| Crystal | Space group | Method | Remark | Energy of formation [eV per atom] |
|---|---|---|---|---|
| Li₄TaNb₃O₁₂ | R3 | optB88-vdW | doubtful: it includes the strain energy of another functional's geometry | -3.00 |
| NbCoPb | F4̄3m | MACE-MPA-0 (machine-learned potential) | - | 0.08 |